DFT results

TiMo2ReS8 (P3m1, No. 156), +3% (0001) biaxial strain, out-of-plane dimension fixed | WC (remark: doubtful) | electronic density of states near the Fermi level (within about 0.4 eV): 0.289 states/eV per atom
Ti7Nb (Im-3m, No. 229) | DFT (PBE) | electronic density of states near the Fermi level (within about 0.2 eV): 2.172 states/eV per atom